Calculated properties

PBEsol + Kubo-Greenwood gives randomly placed Cu atoms on Mo sites in Mo (space group Im-3m) (3.0 per 100 lattice sites, atoms at rest, averaged over directions) a residual resistivity ρ_0 of 19.7 μΩ cm and a concentration-normalised residual resistivity of the defects of 6.6 μΩ cm per % of sites.